Simulation summary

Within HISS, O-site As (As_O) in monoclinic hafnium oxide (O site with Hf coordination number 3 and average bond distance 2.08 Å, supercell moment 0 μB for charge +5, 1 μB for charge +4, metastable atomic arrangement for charge +4) (remark: it has rearranged away from the named sites; one charge is never the lowest (negative U); such values missed their lab check) is found to have a relaxation energy in charge state +5, from the equilibrium geometry of charge state +4 of 2.55 eV, an electron–phonon coupling strength (Huang–Rhys factor) in charge state +5, from the geometry of charge state +4 of 61, an effective vibrational energy ħΩ of the charge +5 state along the +5/+4 configuration coordinate of 39 meV, a relaxation energy in charge state +4, from the equilibrium geometry of charge state +5 of 1.19 eV, an electron–phonon coupling strength (Huang–Rhys factor) in charge state +4, from the geometry of charge state +5 of 56 and an effective vibrational energy ħΩ of the charge +4 state along the +5/+4 configuration coordinate of 17 meV.
Within HSE06, Si-site Mg (Mg_Si) in α-quartz silica (P3_221) (spin-polarized, total moment 1 μB at charge state +1 and 0 μB at charge state 0) (remark: it has rearranged away from the named sites; the same atoms are lower as another defect; such values missed their lab check) is found to have a relaxation energy in charge state +1, from the equilibrium geometry of charge state 0 of 1.12 eV, an electron–phonon coupling strength (Huang–Rhys factor) in charge state +1, from the geometry of charge state 0 of 30, an effective vibrational energy ħΩ of the charge +1 state along the +1/0 configuration coordinate of 29 meV, a relaxation energy in charge state 0, from the equilibrium geometry of charge state +1 of 1.67 eV, an electron–phonon coupling strength (Huang–Rhys factor) in charge state 0, from the geometry of charge state +1 of 41 and an effective vibrational energy ħΩ of the charge 0 state along the +1/0 configuration coordinate of 35 meV.
Within r²SCAN, substitutional Cr (Cr_Si) in diamond cubic silicon (Fd-3m) (spin-polarized, total moment 2 μB at charge state 0 and 3 μB at charge state -1) (remark: may be a broken-symmetry spin state; one charge would lose its carrier to a band; such values missed their lab check) is found to have a relaxation energy in charge state 0, from the equilibrium geometry of charge state -1 of 0.14 eV, an electron–phonon coupling strength (Huang–Rhys factor) in charge state 0, from the geometry of charge state -1 of 8.7, an effective vibrational energy ħΩ of the charge 0 state along the 0/-1 configuration coordinate of 16 meV, a relaxation energy in charge state -1, from the equilibrium geometry of charge state 0 of 0.09 eV, an electron–phonon coupling strength (Huang–Rhys factor) in charge state -1, from the geometry of charge state 0 of 6.0 and an effective vibrational energy ħΩ of the charge -1 state along the 0/-1 configuration coordinate of 15 meV.
Si-site Au (Au_Si) in beta-silicon nitride (spin-polarized, total moment 1 μB at charge state -2 and 0 μB at charge state -3) was studied in DD-r2SCAN (remark: such values missed their lab check), where its relaxation energy in charge state -2, from the equilibrium geometry of charge state -3 equals 1.03 eV, its electron–phonon coupling strength (Huang–Rhys factor) in charge state -2, from the geometry of charge state -3 equals 60, its effective vibrational energy ħΩ of the charge -2 state along the -2/-3 configuration coordinate equals 14 meV, its relaxation energy in charge state -3, from the equilibrium geometry of charge state -2 equals 0.89 eV, its electron–phonon coupling strength (Huang–Rhys factor) in charge state -3, from the geometry of charge state -2 equals 52 and its effective vibrational energy ħΩ of the charge -3 state along the -2/-3 configuration coordinate equals 14 meV.
Si-site Pt (Pt_Si) in 4H-silicon carbide (at the h site of Si, total magnetic moment 0 μ_B for q = +2 and 1 μ_B for q = +1) was studied in DD-r2SCAN (remark: such values missed their lab check), where its relaxation energy in charge state +2, from the equilibrium geometry of charge state +1 equals 0.28 eV, its electron–phonon coupling strength (Huang–Rhys factor) in charge state +2, from the geometry of charge state +1 equals 4.2, its effective vibrational energy ħΩ of the charge +2 state along the +2/+1 configuration coordinate equals 55 meV, its relaxation energy in charge state +1, from the equilibrium geometry of charge state +2 equals 0.30 eV, its electron–phonon coupling strength (Huang–Rhys factor) in charge state +1, from the geometry of charge state +2 equals 4.4 and its effective vibrational energy ħΩ of the charge +1 state along the +2/+1 configuration coordinate equals 58 meV.